{"compound": "MoReS2Se2", "space_group": "Pm", "system": "sheet, 1 layer", "method": "rev-vdW-DF2", "ΔEf [eV atom⁻¹]": -0.49}
{"compound": "Mo3VTa2", "space_group": "P4/mmm", "method": "r2SCAN meta-GGA", "ΔEf [eV atom⁻¹]": -0.15}
{"compound": "Sn2Ta", "space_group": "Fddd", "method": "r2SCAN+D3(BJ)-ATM", "ΔEf [eV atom⁻¹]": -0.02}
{"compound": "ordered SrS0.25Se0.75", "space_group": "P2/c", "method": "DFT (PBEsol)", "ΔEf [eV atom⁻¹]": -2.11}
{"compound": "Al2Ni2Co3Ti3", "space_group": "C2/m", "method": "DFT (PBEsol)", "ΔEf [eV atom⁻¹]": -0.54}
{"compound": "ordered Cd0.4Hg0.4Zn0.2Te", "space_group": "I-4m2", "method": "BEEF-vdW", "remark": "doubtful: it includes the strain energy of another functional's geometry", "ΔEf [eV atom⁻¹]": -0.27}
{"compound": "Ge2Si2C", "space_group": "Cm", "method": "HSE06 hybrid DFT", "remark": "doubtful: it includes the strain energy of another functional's geometry", "ΔEf [eV atom⁻¹]": 0.29}
{"compound": "chalcopyrite MgGeAs2", "method": "LAK", "remark": "doubtful: it includes the strain energy of another functional's geometry", "ΔEf [eV atom⁻¹]": -0.34}
{"compound": "Cu2AgMg", "space_group": "I-4m2", "method": "r2SCAN meta-GGA", "ΔEf [eV atom⁻¹]": -0.01}
{"compound": "Ru5Nb2Ti3", "space_group": "P2/m", "method": "DFT (PBEsol)", "ΔEf [eV atom⁻¹]": -0.53}
{"compound": "AlIrLu", "space_group": "P-62m", "method": "r2SCAN meta-GGA", "ΔEf [eV atom⁻¹]": -1.02}
{"compound": "ordered Sn0.5Si0.5O2", "space_group": "P63mc", "method": "MS2", "ΔEf [eV atom⁻¹]": -2.10}
{"compound": "Al2AuZr2", "space_group": "P4/mbm", "method": "HSE06 hybrid DFT", "remark": "doubtful: it includes the strain energy of another functional's geometry", "ΔEf [eV atom⁻¹]": -0.66}
{"compound": "rhombohedral BiI3", "space_group": "R-3", "method": "PET-OMAD-S+D3(BJ) (machine-learned potential)", "ΔEf [eV atom⁻¹]": -0.83, "observed": "formation enthalpy -150.7 kJ/mol (298 K)"}
{"compound": "Ca6SnSiO2", "space_group": "Fm-3m", "method": "r2SCAN meta-GGA", "ΔEf [eV atom⁻¹]": -1.72}
{"compound": "PdGeS2Se", "space_group": "C2/m", "method": "HSE06 hybrid DFT", "remark": "doubtful: it includes the strain energy of another functional's geometry", "ΔEf [eV atom⁻¹]": -0.45}
{"compound": "ordered BaCuCrTe2.5S0.5", "space_group": "Pm", "method": "SevenNet-0 (machine-learned potential)", "ΔEf [eV atom⁻¹]": -0.78}
{"compound": "Pd2La3Ge4", "space_group": "C2/m", "method": "r2SCAN meta-GGA", "ΔEf [eV atom⁻¹]": -1.01}
{"compound": "ordered Hg0.5Zn0.5S0.5Te0.25Se0.25", "space_group": "Cm", "method": "DFT (PBEsol)", "ΔEf [eV atom⁻¹]": -0.36}
{"compound": "Sc6Te2Se", "space_group": "C2/m", "method": "DFT (PBEsol)", "ΔEf [eV atom⁻¹]": -0.96}
{"compound": "TaTiPtAl3", "space_group": "P63mc", "method": "BLYP", "ΔEf [eV atom⁻¹]": -0.62}
{"compound": "PdRhLaSi2", "space_group": "I-4m2", "method": "DFT (PBEsol)", "ΔEf [eV atom⁻¹]": -1.00}
{"compound": "SrHOBr", "space_group": "P63mc", "method": "r2SCAN+D3(BJ)", "ΔEf [eV atom⁻¹]": -2.30}
{"compound": "HfTi3P5", "space_group": "Cm", "method": "PET-MAD-S 1.6 (machine-learned potential)", "ΔEf [eV atom⁻¹]": -1.11}
{"compound": "Na4C4P3N", "space_group": "Fmm2", "method": "DFT (PBEsol)", "ΔEf [eV atom⁻¹]": 0.53}
{"compound": "Fe4Ca4P4CN3", "space_group": "I4mm", "method": "DFT (PBEsol)", "ΔEf [eV atom⁻¹]": -0.91}
{"compound": "ZrAuAgK2Te4", "space_group": "C222", "method": "DFT (PBEsol)", "ΔEf [eV atom⁻¹]": -0.73}
{"compound": "MoNb2HfO6", "space_group": "R3", "method": "SCAN+rVV10", "remark": "doubtful: it includes the strain energy of another functional's geometry", "ΔEf [eV atom⁻¹]": -2.48}
{"compound": "ZrSrO3", "space_group": "Imma", "method": "MACE-MPA-0 (machine-learned potential)", "ΔEf [eV atom⁻¹]": -3.40, "observed": "ZrSrO3 (Pnma): formation enthalpy -1767.3 kJ/mol (298 K)"}
{"compound": "AgCu2PS4", "space_group": "Pmn21", "method": "MS-PBEl", "remark": "doubtful: it includes the strain energy of another functional's geometry", "ΔEf [eV atom⁻¹]": -0.16}
{"compound": "FeNi3", "space_group": "P63/mmc", "method": "r2SCAN+rVV10", "ΔEf [eV atom⁻¹]": -0.11}
{"compound": "Ru2HfGe", "space_group": "Fm-3m", "method": "DFT (PBEsol)", "ΔEf [eV atom⁻¹]": -0.65}